{"compound": "Rb2LiBi", "space_group": "Cmcm", "system": "-1% biaxial strain in the (001) plane", "method": "hybrid DFT (HSE06)", "computed Eg^dir [eV]": 1.025, "ΔE vs. the undeformed cell [meV per atom]": 0.623, "mean in-plane normal stress in the tension-positive convention [GPa]": -0.243}